Calculated properties

Within r2SCAN, Ta substituted at the Ni position in non-crystalline Ni55W45 (sample mean, one value per site) (remark: a learned potential made the glass) is found to have a Bader charge of Ta of 1.01 e, an atoms-in-molecules (AIM) volume of Ta of 13.2 Å3, a μ(Ta) of 0 μB and a shortest Ta–X distance (X = any atom) of 2.43 Å.
Ta substituted at the W position in non-crystalline W50Si20N30 (sample mean, one value per site) was studied in r2SCAN (remark: a learned potential made the glass), where its Bader charge of Ta equals 1.53 e, its atoms-in-molecules (AIM) volume of Ta equals 12.9 Å3, its μ(Ta) equals 0 μB and its shortest Ta–X distance (X = any atom) equals 2.03 Å.